Calculated properties

Within PBE0-D3(BJ), gaseous PbI3 is found to have a central-atom-to-ligand Pb-I distance of 2.811 angstrom, an intrinsic atomic orbital charge on the central Pb of 0.50 e and a q_Bader(Pb), central atom of 0.94 e.